DFT results

According to GGA-PBE, the (11-20) face of PbCdSSe [R3m] (slab thickness = 10.4 Å) has an EA of 3.62 eV.
According to PET-OMat-S (machine-learned potential), the neutral As_{P} defect in In3P2As [Cm] (30-atom cell, chemical potentials of the pure elements) has a formation enthalpy of 0.02 eV.